ZnNiCoGe (F-43m), (1 1 0) slab, 6.0 Å thin film by r2SCAN+rVV10 -> work function 4.9 eV
Al3In2P2As3 (C2), (1 0 0) slab, 9.1 Å thin film by TM -> ionization potential 4.6 eV
Zn2SeTe (Pmm2), Cl incorporated on the Se sublattice (site 2 of 2), 1-in-6 replacement by HSE06 (remark: doubtful: it includes the strain energy of another functional's geometry) -> substitution energy 1.6 eV
BiAlCa2O6 (P2_1/c) by TM -> hole mass (harmonic mean over directions) 2.848 m_e
Pt4Sc2SiGe (Amm2) by r2SCAN -> transverse speed of sound in a polycrystal 2.388 km/s, elastic Debye temperature 314.7 K
LaRuGe (P4/nmm), neutral H interstitial, 24-atom cell, from the pure elements by r2SCAN -> formation energy -0.7 eV
GaPd7As2Te2 (I4/mmm), Se incorporated on the Te sublattice, 1-in-4 replacement by PBEsol -> substitution energy 0.2 eV
VTi3N2 (Imma) by PBEsol+DMFT -> largest lasting moment of a d shell in the paramagnet 0.264 μB, largest instantaneous moment of a d shell 1.919 μB, mass enhancement of the quasiparticles 1.257
gamma-pentaniobium trisilicide, Na incorporated on the Nb sublattice (8-fold site), 1-in-20 replacement by HSE06 -> substitution energy 3.4 eV
SnNiRhLaSb (P4/nmm) by PBEsol -> shear modulus (Hill average) 50.99 GPa, Young's modulus (Hill average) 133.8 GPa, elastic constant C11 184.9 GPa, elastic constant C12 66.24 GPa, elastic constant C13 99.03 GPa, elastic constant C33 171.9 GPa
Pt2B (Fddd), neutral Pt vacancy, B-rich case, periodic cell with 24 atoms by rev-vdW-DF2 (remark: doubtful: it includes the strain energy of another functional's geometry) -> formation energy 1.4 eV
Pd5Ag2 (C2/c), (110) surface, 9.0 Å film by LDA -> work function 5.0 eV